DFT results

| Crystal | Symmetry | Method | Density [g/cm³] | Mean distance to the nearest neighbour [Å] | Lattice constant a [Å] | Lattice constant c [Å] | Mean distance from the Cu site to its 8 nearest neighbours [Å] |
|---|---|---|---|---|---|---|---|
| tetragonal Ti3Nb2Cu | P4/mmm, tetragonal | PBEsol | 6.850 | 2.729 | 3.194 | 9.337 | 2.701 |